DFT results

O vacancy with added 2 H near the interface of amorphous Al2O3 on β-Ga2O3(-201), 1.1 Å into the β-Ga2O3 from interface 1 by TASK (remark: one site in one model; the passivant doesn't stay bonded at the defect; includes a wider rearrangement of the stack; the same calculation in HSE06 missed its lab check) -> (+4/+2) defect level above EV of β-Ga₂O₃ 1.33 eV